Simulation summary

Formula  Space group  Case  Functional  Result
copper germanide  P6_3/mmc  (0001)-oriented surface, 12.5 Å film  HSE12s  calculated energy gap 0.00 eV
Hf2WTiO8  Imm2  -  r²SCAN  cell length a 6.674 angstrom; lattice constant b 6.751 angstrom; lattice constant c 6.260 angstrom; D_calc 8.439 g cm⁻³; average nearest-neighbor distance 2.010 angstrom; smallest interatomic separation 1.989 angstrom
Ga3 Mo1 Zr4  I4/mcm  -  r²SCAN  C33 210.7 GPa; C44 30.77 GPa; Poisson's ratio (Hill) 0.327; polycrystalline P-wave velocity 5.179 km/s; isotropic aggregate V_S 2.623 km/s; θ_D from the mean sound velocity 329.6 K
Si6 V2 W1  C222  (001)-oriented surface, 12.7 Å film  GGA-PBEsol  E_surf 2.37 J/m²